[PBE] Al4Cu2CoIr [Cmm2], neutral Al on the Co site (Al_{Co}), 32-atom cell: average outward relaxation of the first-neighbor shell around the defect = 0.053 Å, maximum atomic displacement in the host lattice = 0.233 Å
[PBEsol] InSc5N6 [P-3m1], neutral In on the Sc site (In_{Sc}) (site 1 of 3), 36-atom cell: average outward relaxation of the first-neighbor shell around the defect = 0.059 Å, maximum atomic displacement in the host lattice = 0.082 Å
[PBE] Al4HfZrC5 [R3m], neutral C vacancy (site 1 of 5), 33-atom cell: average outward relaxation of the first-neighbor shell around the defect = 0.138 Å, maximum atomic displacement in the host lattice = 0.166 Å
[PBEsol] TiZr2HfO8 [I-4], neutral Zr vacancy (V_{Zr}) (4-fold site), 24-atom cell: average outward relaxation of the first-neighbor shell around the defect = 0.272 Å, maximum atomic displacement in the host lattice = 0.389 Å
[PBEsol] ZrTiSi4 [Amm2], neutral Si vacancy (site 1 of 4), 30-atom cell: average outward relaxation of the first-neighbor shell around the defect = -0.059 Å, maximum atomic displacement in the host lattice = 0.294 Å
[r²SCAN] WMo2Si6 [C222], neutral W-on-Mo antisite, 36-atom cell: average outward relaxation of the first-neighbor shell around the defect = 0.003 Å, maximum atomic displacement in the host lattice = 0.008 Å
[PBEsol] ScInN2 [P4/mmm], neutral N vacancy (next to 4 In and 2 Sc), 32-atom cell: average outward relaxation of the first-neighbor shell around the defect = 0.021 Å, maximum atomic displacement in the host lattice = 0.141 Å
[PBEsol] ZrHf3O8 [P-4m2], neutral Zr on the Hf site (Zr_{Hf}) (site 1 of 2), 48-atom cell: average outward relaxation of the first-neighbor shell around the defect = 0.018 Å, maximum atomic displacement in the host lattice = 0.019 Å
[PBEsol] SrPd2Ge2 [I4/mmm], neutral Pd vacancy, 25-atom cell: average outward relaxation of the first-neighbor shell around the defect = -0.128 Å, maximum atomic displacement in the host lattice = 0.159 Å
[PBE] W3MoN4 [Cm], neutral W vacancy (site 2 of 3), 24-atom cell: average outward relaxation of the first-neighbor shell around the defect = 0.068 Å, maximum atomic displacement in the host lattice = 0.133 Å
[PBEsol] Ge3Si3N8 [R3], neutral N vacancy (V_{N}) (next to 2 Ge and 1 Si), 28-atom cell: average outward relaxation of the first-neighbor shell around the defect = -0.101 Å, maximum atomic displacement in the host lattice = 0.282 Å
[PBE] β-BiKS2, neutral Bi vacancy (V_{Bi}), 28-atom cell: average outward relaxation of the first-neighbor shell around the defect = 0.220 Å, maximum atomic displacement in the host lattice = 0.253 Å
[PBE] SrI2 [Pnma], neutral Sr vacancy (V_{Sr}), 24-atom cell: average outward relaxation of the first-neighbor shell around the defect = 0.039 Å, maximum atomic displacement in the host lattice = 0.185 Å
[PBE] Al2GaIn3N6 [Cm], neutral Ga on the In site (Ga_{In}) (site 1 of 3), 36-atom cell: average outward relaxation of the first-neighbor shell around the defect = -0.150 Å, maximum atomic displacement in the host lattice = 0.163 Å
[r²SCAN] spinel Sn3N4 [Fd-3m], neutral Sn vacancy (V_{Sn}) (4-fold site), 28-atom cell: average outward relaxation of the first-neighbor shell around the defect = 0.144 Å, maximum atomic displacement in the host lattice = 0.144 Å
[PBE+D3(BJ)] tetradymite-type Sb2SeTe2, neutral Te on the Se site (Te_{Se}), under +2% of biaxial strain in the (0001) plane, 35-atom cell: average outward relaxation of the first-neighbor shell around the defect = 0.092 Å, maximum atomic displacement in the host lattice = 0.098 Å
[PBEsol] Nb3Ta3C2N4 [Cm], neutral C vacancy (V_{C}) (next to 2 Nb and 4 Ta), 36-atom cell: average outward relaxation of the first-neighbor shell around the defect = 0.016 Å, maximum atomic displacement in the host lattice = 0.064 Å
[PBEsol] SiO2 [Fddd], neutral Si vacancy (V_{Si}), 36-atom cell: average outward relaxation of the first-neighbor shell around the defect = -0.183 Å, maximum atomic displacement in the host lattice = 0.772 Å
[PBE] AlGa2PAs2 [P3m1], neutral Ga on the As site (Ga_{As}) (next to 3 Al and 1 Ga), 24-atom cell: average outward relaxation of the first-neighbor shell around the defect = 0.036 Å, maximum atomic displacement in the host lattice = 0.061 Å
[PBEsol] NiCoSi4 [R-3m], neutral Co on the Si site (Co_{Si}) (4-fold site), 24-atom cell: average outward relaxation of the first-neighbor shell around the defect = 0.040 Å, maximum atomic displacement in the host lattice = 0.062 Å
[LDA] Cd3ZnS4 [P3m1], neutral Cd vacancy (site 3 of 3), under -2.4% of biaxial strain in the (0001) plane (on the ordered crystal's own axes), 32-atom cell: average outward relaxation of the first-neighbor shell around the defect = -0.244 Å, maximum atomic displacement in the host lattice = 0.248 Å
[PBE+D3(BJ)] GaAl2B3N6 [Cm], neutral Ga-on-B antisite (site 1 of 3), 36-atom cell: average outward relaxation of the first-neighbor shell around the defect = 0.238 Å, maximum atomic displacement in the host lattice = 0.285 Å
[r2SCAN+rVV10] W4Se7Te [P3m1], neutral W vacancy (V_{W}) (site 3 of 4), 36-atom cell: average outward relaxation of the first-neighbor shell around the defect = 0.027 Å, maximum atomic displacement in the host lattice = 0.058 Å
[PBEsol] NiTe2 [Pa-3], neutral Ni vacancy (V_{Ni}), 24-atom cell: average outward relaxation of the first-neighbor shell around the defect = 0.009 Å, maximum atomic displacement in the host lattice = 0.048 Å
[r²SCAN] TiTaNb2N4 [P3m1], neutral N vacancy (next to 3 Nb and 3 Ta), 32-atom cell: average outward relaxation of the first-neighbor shell around the defect = 0.018 Å, maximum atomic displacement in the host lattice = 0.020 Å
[PBE+D3(BJ)] MoNbS4 [P-6m2], neutral Nb vacancy, under -1.2% of biaxial strain in the (0001) plane, 24-atom cell: average outward relaxation of the first-neighbor shell around the defect = 0.013 Å, maximum atomic displacement in the host lattice = 0.055 Å
[PBEsol] TaSiAs [P4/nmm], neutral Si vacancy (V_{Si}), 24-atom cell: average outward relaxation of the first-neighbor shell around the defect = -0.028 Å, maximum atomic displacement in the host lattice = 0.094 Å
[PBEsol] AlGa2N3 [Imm2], neutral Al vacancy (V_{Al}), 30-atom cell: average outward relaxation of the first-neighbor shell around the defect = 0.213 Å, maximum atomic displacement in the host lattice = 0.239 Å
[r²SCAN] Ni2CoSi6 [C2/m], neutral Si on the Co site (Si_{Co}), 36-atom cell: average outward relaxation of the first-neighbor shell around the defect = 0.117 Å, maximum atomic displacement in the host lattice = 0.118 Å
[PBEsol] GaAl3O6 [R3], neutral O vacancy (V_{O}) (site 1 of 2), 40-atom cell: average outward relaxation of the first-neighbor shell around the defect = -0.032 Å, maximum atomic displacement in the host lattice = 0.151 Å
[PBEsol] SnMg2GeO6 [R3], neutral Sn on the Ge site (Sn_{Ge}), 40-atom cell: average outward relaxation of the first-neighbor shell around the defect = 0.124 Å, maximum atomic displacement in the host lattice = 0.163 Å
[PBE+D3(BJ)] Mo4SeS7 [Cm], neutral S vacancy (site 4 of 7), 24-atom cell: average outward relaxation of the first-neighbor shell around the defect = -0.029 Å, maximum atomic displacement in the host lattice = 0.042 Å